the reaction CH3C(O)CHC(O)O* → CH3C(O)CHCO* + O* on Cu(111) / rev-vdW-DF2 (remark: not checked against measurements) / reaction energy E_rxn, non-interacting separate adsorbates 0.88 eV
gas-phase reaction Al(CH3CH(CH2)CH3)3 → Al(CH3CH(CH2)CH3)2(CH3CHCH2) + CH3 / a collision-limit estimate on ωB97M(2)//PBE0-D3(BJ) with Lindemann falloff (remark: not checked against measurements) / log k upper limit (base 10, k in s⁻¹) at 300 °C and 100 Pa N2 -10.3
hydroxylated monoclinic ZrO2(-111), with 4.5 bridging OH per nm², Zr atom (in C6H18N3O3Zr; bonded to 3 N, and to 2 O of the surface) of the adsorbed product of the step O-Zr(NMe2)3* + O3 → O-Zr(NMe2)2(NMeCH2-OOOH)* (earlier: Zr(NMe2)4 binds at O-H and loses NMe2 as HNMe2), coverage 0.75 per nm² / r2SCAN on r2SCAN+rVV10 geometries (remark: the product may have lower forms) / Bader effective charge of zirconium in the ground state 2.43 e / q_Bader(Zr) with the core hole (hole charge included) 2.38 e / increase in the adsorbate's Bader electron population with the core hole (an overestimate of the charge transfer) 0.41
rhombohedral lithium tantalate [#161], LiNbO3-type structure, in tension along [2-1-13], other stresses relaxed / DFT-r2SCAN / elastic strain energy per atom under a tensile strain of 1% 0.8 meV/atom / elastic strain energy per atom under a tensile strain of 2.5% 4.7 meV/atom / elastic strain energy per atom under a tensile strain of 5% 17.9 meV/atom / elastic strain energy per atom under a tensile strain of 7.5% 37.0 meV/atom / elastic strain energy per atom under a tensile strain of 8.8% 47.6 meV/atom / elastic strain energy per atom under a tensile strain of 10% 58.3 meV/atom
β-Si3N4 (0001) with surface densities of 6.0 nm⁻² for NH2 and 6.0 nm⁻² for NH, Hf atom (in Cl4H5HfN3Ta; bonded to 3 N, and to 4 N of the surface) of the adsorbed product of the step Hf-N-H* + TaCl5 → Hf-N-TaCl4* + HCl (earlier: HfCl4 binds at N-H and loses Cl as HCl, then NH3 replaces the grafted group's Cl with NH2, releasing HCl (three times)), coverage 0.67 per nm² / HSE06 ΔSCF on r2SCAN+rVV10 geometries (remark: not checked against measurements; the product may have lower forms; less sure for a transition metal in a compound) / Hf 4f7/2 core-level shift with respect to Hf bound to 4 Cl atoms in gaseous HfCl4 -4.92 eV
the reaction COH* → OH* + C* on Mo/N-terminated β-Mo2N(001) / r2SCAN+rVV10//rev-vdW-DF2 (remark: the same calculation in rev-vdW-DF2 missed its lab check) / energy barrier for the surface reaction from the adsorbed initial state 0.07 eV
gas-phase reaction SiCl3(CH2CH2CH3) + SiH(OSiH3)3 → Si(OSiH3)3(SiCl2(CH2CH2CH3)) + HCl, second reactant: a molecular model of a hydride; surface modeled: silica / r2SCAN-D4//ωB97X-D3(BJ) (remark: not checked against measurements) / enthalpy of reaction at 298 K 102.2 kJ mol⁻¹
the gas-phase reaction Ti(NEt2)4 → Ti(NHEt)(NEt2)3 + C2H4 / ωB97M-V//PBE0-D3(BJ) (remark: not checked against measurements) / reaction enthalpy at 298 K 70.2 kJ mol⁻¹ / ΔGr at 298 K and 1 bar 18 kJ mol⁻¹ / ΔGr at 500 K and 1 bar -17 kJ mol⁻¹ / ΔGr at 700 K and 1 bar -52 kJ mol⁻¹
dipolar dissociation (DD) channel e + CH2ClCH2Cl → Cl⁻ + [CH2ClCH2]⁺ + e (gas phase, rearranged cation), parent molecule: 1,2-dichloroethane / CCSD(T)//ωB97X-D3(BJ) (remark: not checked against measurements) / thermodynamic threshold energy at 0 K 7.68 eV
gas-phase dissociation FeCp(SiH3)(CO)2⁺ → FeCp(CO)2 + SiH3⁺ / ωB97M-V//ωB97X-D3(BJ) (remark: not checked against measurements; the double hybrid and the other functionals disagree) / energy of dissociation at 0 K 3.06 eV
rocksalt magnesium oxide, point defect F_O, with the pure elements as reservoirs / r2SCAN with HSE06 band edges (remark: not checked against measurements) / midgap formation energy -0.24 eV / thermodynamically stable charge state at EF = E_VBM + Eg/2 1 e
TaI5 + CH3OH → Ta(CH3O)I4 + HI (gas-phase protonolysis) / r2SCAN-D4//ωB97X-D3(BJ) (remark: the same calculation in ωB97M-V missed its lab check on activation energies) / activation enthalpy at 298 K relative to the separated reactants on the singlet surface -13.5 kJ mol⁻¹
an isolated pair of neutral Be and Xe atoms, lowest electronic state found, relative to the separate atoms / scalar-relativistic ωB97M-V (remark: not checked against measurements) / interatomic potential at 0.125 Å 9844.2 eV / interatomic potential at 0.15 Å 7194.9 eV / interatomic potential at 0.2 Å 4241.0 eV / interatomic potential at 0.25 Å 2669.9 eV / interatomic potential at 0.3 Å 1768.7 eV / interatomic potential at 0.35 Å 1231.9 eV
alpha-PbO2-type polymorph of TiO2 with 1 gallium and 1 vanadium co-substituted for titanium in every 8 formula units, lowest arrangement found, stress-free, space group P1 / r2SCAN+rVV10 (remark: not checked against measurements; the α-PbO2-type cell's phonons weren't tested) / shortest lattice parameter 4.512 Å / second-largest lattice parameter 4.861 Å / largest of the lattice constants a, b and c 5.499 Å / formula unit volume Vfu 30.15 Å^3 / largest atomic shift from an ideal position 0.11 Å
cubic silicon [#227], Al_i at the Lomer dislocation, Burgers vector 1/2⟨110⟩, line along ⟨110⟩, glide plane (001), core structure: 5/7 ring, one defect per 15.4 Å of line / DFT-r2SCAN (remark: this method missed its lab check; the crystal between the cell's cores is strongly sheared) / binding energy to the dislocation (positive = attractive) for a mid-gap Fermi level, charge state -1 at the core and +1 in the bulk 1.47 eV / defect–dislocation binding energy for q = +1, positive for attraction 1.15 eV
dimerized Si0.5Ge0.5(100) with OH at the Si end and H at the Ge end of each dimer, on alternating sides of the row, etch step (*Ge)(*GeH)(*Si)Si(OH) + HF(g) → (*Ge)(*Si)SiF(OH) + *GeH2 (HF breaking the Si-Ge dimer bond), at the Si that starts bonded to O at 1.66, Si at 2.36, Ge at 2.40 and Ge at 2.46 Å, whose 2.46 Å bond breaks, 1.22 nm² cell / HSE06-D3(BJ)//r2SCAN+rVV10 with a ωB97M-V cluster correction (remark: r2SCAN+rVV10 missed its lab check on barriers; one random arrangement of the alloy) / barrier height ΔE‡ above the adsorbed pre-reaction complex 1.70 eV / ΔETS vs. isolated reactants 1.11 eV / reverse activation energy 2.65 eV
the second intermediate in the aqueous cleavage of the Si-O bond of Si(CH3)(OH)2-OSiH3 (a cluster model of a low-k organosilicate) by H2F3⁻, 3 further explicit waters, etchant at 1 mol/L, associative path; at this point: adduct / B3LYP-D4/C-PCM / length of the Si–O bond to the leaving group 1.674 Å / length of the new Si-F bond 1.748 Å / bond angle between the newly attached and departing groups 91 deg
MnP-type NiSi(010) / 4 atomic planes of bcc Ta(110) / MnP-type NiSi(010) junction, listed from the bottom up, matched at 3:11:3 surface cells, strained by up to 1.1%, each crystal's close-packed rows turned from the last one's by 7° then 7° / DFT-r2SCAN (remark: an idealized interface; a lower structure may exist) / interlayer spacing (between the Ta and the upper NiSi) 2.12 Å / minimum interatomic distance d_min(Ta–Si) between Ta and the upper NiSi slab 2.52 Å / minimum interatomic distance d_min(Ta–Ni) between Ta and the upper NiSi slab 2.55 Å
L12 Al3Lu(111) under a thin melt-quenched Al2O3 layer, layer of 50 atoms per nm², mean of 2 samples, 120 Å² surface cell / DFT-r2SCAN (remark: not checked against measurements; a learned potential made the layer) / k∥-conserving fraction of electron reflection 0.33 / R_inter (fraction of electrons reflected into another band) 0.43
thermal ALD of Mo on Mo(110) from MoO2Br2, then chd, doses: 10 Pa for 2 s then 100 Pa for 10 s, with 5 s purges, chd: 1,3-cyclohexadiene / a mean-field microkinetic model on r2SCAN+rVV10//rev-vdW-DF2 (worse than guessing on published processes) (remark: this model missed its lab check; saturation is unsure, as dense layers rebuild the surface; no growth of Mo, with solid MoBr2 favoured; that may be false, as this functional puts deposition too far uphill) / net Mo loading per cycle at T = 100 °C 0.00 atoms/nm²
amorphous SiO2 surface carrying 4.1 × 10¹⁴ OH/cm², band of the bend of OH bonded to Si (the higher in wavenumber of 2 such; one mode per cell) at the reacting site after the step O-SiHCl2* + H2O → O-SiHCl(OH)* + HCl (earlier: SiHCl3 binds at O-H and loses Cl as HCl), 1.5 nm² cell / DFT-PBEsol (remark: not checked against measurements; one small patch, and a learned potential made the glass; the product may have lower forms; rough, from few k-points) / absolute IR intensity A per cell (E ∥ surface, both directions summed) 30 km/mol
non-crystalline Al2O3 with 7.2 surface OH groups per square nanometer, reaction O-H* + Ru(EtCp)(NC4H4) → O-Ru(EtCp)* + pyrrole (Ru(EtCp)(NC4H4) = (ethylcyclopentadienyl)(pyrrolyl)ruthenium), 1.11 nm² cell, gas at 10 Pa / transition-state theory on HSE06-D3(BJ)//r2SCAN+rVV10 (remark: r2SCAN+rVV10 missed its lab check on sticking probabilities; a lower path may exist; one patch of a glass that a learned potential made; the slab has a lower form) / log10 of the net rate per site in s⁻¹ at 150 °C, ignoring competing reactions -9.3 / log10 of the net rate per site in s⁻¹ at 250 °C, ignoring competing reactions -4.9 / log10 of the net rate per site in s⁻¹ at 350 °C, ignoring competing reactions -1.9 / log10 of the net rate per site in s⁻¹ at 450 °C, ignoring competing reactions -1.1
NH3-assisted SiF3-N(SiH3)2 + H2O reaction (aqueous Si–N cleavage, silicon nitride cluster model), 3 further explicit waters, etchant at 1 mol/L, associative path / r2SCAN-D4/SMD//B3LYP-D4 (remark: this method missed its lab check; in ωB97M-V/SMD it lies below a neighboring minimum, so is no barrier from that side) / Gibbs free energy of TS2 (2 H transfers) relative to the separated reactants at 25 °C -13.1 kJ mol⁻¹
Eu-substituted polar orthorhombic Hf0.5Zr0.5O2 with Eu on 18.8% of cation sites and 4.69% of the O sites vacant to compensate it, stress-free, one quasi-random Hf13Zr13Eu6O61 cell / r2SCAN+rVV10 (remark: not checked against measurements; the polar phase is strongly distorted; a more distorted form of the stress-free polar phase is lower) / direction-averaged optical permittivity 4.71